| Formula | Space group | System | Functional | Remark | Mean electron effective mass [m_e] |
|---|---|---|---|---|---|
| orthorhombic B$_4$N$_3$P | Amm2 | - | GGA-PBEsol | doubtful: the gap is so narrow that the bands may be inverted | 0.30 |
| cubic KBH4 | F-43m | -2% uniaxial strain along [110] | GGA-PBE | doubtful | 0.69 |
| tetragonal Al$_2$InF$_9$ | P4/mmm | under an applied pressure of 1.5 GPa | LDA | - | 0.68 |
| rhombohedral ordered Ba$_{0.5}$Ca$_{0.5}$F$_2$ | R$\bar{3}$m | - | GGA-PBE | - | 0.53 |
| Ta3NbO10 | Cm | -0.75% biaxial strain in the (100) plane | RPBE | doubtful | 0.56 |
| monoclinic AlGaO$_3$ | Cm | - | SCAN | - | 0.33 |
| trigonal ordered CdSe$_{0.25}$Te$_{0.75}$ | P3m1 | biaxially strained by +2% in the (0001) plane, cell otherwise fixed | GGA-PBEsol | - | 0.04 |
| Ga4AlAs5 | Imm2 | -2.25% uniaxial strain along [100] | GGA-PBEsol | - | 0.04 |
| orthorhombic Pb$_2$Cs$_2$Cl$_3$I$_3$ | Pmm2 | under an applied pressure of 1 GPa | GGA-PBE | - | 0.25 |
| monoclinic Al$_2$GeSiO$_7$ | Cm | -0.5% (001) biaxial strain | r²SCAN | - | 0.46 |
| W2MoO6 | P3m1 | - | r²SCAN+rVV10 | - | 0.63 |
| HfO2 | P42/nmc | +1.5% biaxial strain in the (001) plane | GGA-PBEsol | doubtful | 0.73 |